Calculated properties

formula; case; functional; result
gaseous PtBr2(CO); name: dibromo(carbonyl)platinum; ωB97M-V//ωB97X-D3(BJ); "Br-centred 4p character of the orbital holding the additional electron in the structurally relaxed anion 40 %; Pt-centred 5d character of the orbital holding the additional electron in the structurally relaxed anion 37 %; Pt-centred 6s character of the orbital holding the additional electron in the structurally relaxed anion 10 %; r_rms (added-electron orbital, anion at its optimized geometry) 2.1 angstrom"
gaseous GeBr4; name: germanium tetrabromide; ωB97M-V//ωB97X-D3(BJ); "Br-centred 4p character of the orbital holding the additional electron in the structurally relaxed anion 61 %; Ge-centred 4s character of the orbital holding the additional electron in the structurally relaxed anion 30 %; Ge-centred 4p character of the orbital holding the additional electron in the structurally relaxed anion 6 %; r_rms (added-electron orbital, anion at its optimized geometry) 2.6 angstrom"
gaseous CF2Br; name: bromodifluoromethyl radical; ωB97M-V//ωB97X-D3(BJ); "Br-centred 4p character of the orbital holding the additional electron in the structurally relaxed anion 65 %; C-centred 2p character of the orbital holding the additional electron in the structurally relaxed anion 16 %; C-centred 2s character of the orbital holding the additional electron in the structurally relaxed anion 10 %; F-centred 2p character of the orbital holding the additional electron in the structurally relaxed anion 7 %; r_rms (added-electron orbital, anion at its optimized geometry) 1.8 angstrom"
gaseous COBr2; name: carbonyl bromide; ωB97M-V//ωB97X-D3(BJ); "Br-centred 4p character of the orbital holding the additional electron in the structurally relaxed anion 74 %; C-centred 2s character of the orbital holding the additional electron in the structurally relaxed anion 16 %; C-centred 2p character of the orbital holding the additional electron in the structurally relaxed anion 6 %; r_rms (added-electron orbital, anion at its optimized geometry) 2.0 angstrom"